| Formula | Space group | Case | Functional | Remark | Result |
|---|---|---|---|---|---|
| tetragonal CaTiV₂O₈ | I4̄m2, no. 119 | - | r2SCAN+D3(BJ) | - | ΔHf -2.8 eV per atom |
| rhombohedral ZnCd₄S₂Se₃ | R3m, no. 160 | ε_biax = +1% in the (0001) plane | r2SCAN | without LO-TO splitting | highest phonon wavenumber at q = 0 (without LO–TO splitting) 292 cm-1 |
| WVC2 | P31m | - | r2SCAN | - | ΔHf 0.0 eV per atom |
| trigonal ordered Mg₀.₂₅Cd₀.₇₅Te | P3m1, no. 156 | - | PET-OMAD-S+D3(BJ) (machine-learned potential) | - | ΔHf -0.4 eV per atom |
| tetragonal Na₂ZnSiTe₄ | I4̄, no. 82 | - | PBEsol | - | lowest optical phonon frequency at Γ (imaginary shown as negative) 27.45 cm-1; direction-averaged optical dielectric constant 6.845; isotropically averaged refractive index n(λ → ∞) 2.616; birefringence n∥ − n⊥ relative to the optic axis -0.033 |
| rhombohedral Pb₂CdSnSe₄ | R3m, no. 160 | -0.8% [0001] uniaxial strain | MACE-MPA-0 (machine-learned potential) | without LO-TO splitting | highest phonon wavenumber at q = 0 (without LO–TO splitting) 165 cm-1 |
| monoclinic Ca₄YScS₆ | C2/m, no. 12 | - | r2SCAN | - | ΔHf -2.4 eV per atom |
| GeSi6C | R3m | at 5 GPa | r2SCAN | - | unit-cell parameter a 3.652 Å; unit-cell edge length c 36.06 Å; density 3.029 g cm⁻³; average nearest-neighbour interatomic distance 2.165 Å; shortest Ge nearest-neighbour distance 2.191 Å; longest center-to-vertex distance in the Ge coordination polyhedron 2.366 Å |
| hexagonal CsAgS | P6₃/mmc, no. 194 | - | HSE06 | - | calculated lowest direct bandgap 1.515 eV |
| TaNbW2C2 | Pm | - | r2SCAN+D3(BJ)-ATM | - | density of states within about 0.4 eV of the Fermi energy 0.373 states/eV per atom |
| LuFBr2 | Immm | - | rVV10 | - | atomic volume 27 Å³/atom |
| trigonal CaCu₂Se₂ | P3̄m1, no. 164 | - | r2SCAN | - | atomic volume 20 Å³/atom |